CuSiZr$_{2}$ (P2$_{1}$/m)
functional: r2SCAN
remark: the magnetic order is undecided
largest site-resolved magnetic moment: 0.12 Bohr magnetons
saturation magnetic polarisation J$_{s}$: 0.06 T
absolute DOS spin polarization at E$_{F}$: 3 %
ferromagnetic stabilization energy relative to the lowest competing magnetic order: 4 meV per magnetic atom

Mo$_{2}$O$_{6}$Sb (P4$_{2}$/mnm)
functional: r2SCAN+U
total magnetic moment per atom: 0.00 μB per atom